crystal; space group; theory; average electron effective mass [m₀]
HNa₂PS₄; Pmn2₁; r2SCAN+rVV10; 0.82
FeMnTe₂; P-4m2; r2SCAN+rVV10; 4.30
Al₂Br₈InNa; P-3m1; r2SCAN+rVV10; 0.47
kaolinite (Al₂H₄O₉Si₂); -; r2SCAN+rVV10; 0.49
FeIn₂O₇Sb; Imma; r2SCAN+U; 0.27
HNaPRb; P3m1; r2SCAN+rVV10; 0.32
NaO₈P₃; C2/m; r2SCAN meta-GGA; 0.78
F₆MgPt; C2/m; r2SCAN+rVV10; 3.40
CaMn₃O₁₂Sr₃Ti; Pma2; r2SCAN+U; 0.45
Mg30ZnNiO32; P4/mmm; r2SCAN+U; 28.00
BiK₂O₈PW; Ibca; r2SCAN meta-GGA; 2.70
GaO₆SbTi; P4₂nm; r2SCAN meta-GGA; 1.10
Sr2AgBiS4; P2/m; r2SCAN+rVV10; 0.40
Cl₆MgRb₂Sn; Fm-3m; r2SCAN+rVV10; 0.48
F₆HfMn; C2/m; r2SCAN+U+rVV10; 0.68
Ac₄AgLiO₈; Cmmm; r2SCAN meta-GGA; 1.20
Er2CrS4; Pca21; r2SCAN meta-GGA; 0.64
As₂BK₂Rb; C2/c; r2SCAN+rVV10; 0.57
AcCe₂Rb₃S₆; C2/m; r2SCAN+rVV10; 5.70
calcium hydroxide (Ca(OH)₂); P2₁/c; r2SCAN meta-GGA; 0.50
PtSSi; Pbca; r2SCAN meta-GGA; 0.28
BeF₆KTl; P2₁/m; r2SCAN meta-GGA; 0.88
Cs₂F₆INa; P-1; r2SCAN meta-GGA; 3.90
CsO₁₁UV₃; P2₁/c; r2SCAN+rVV10; 2.00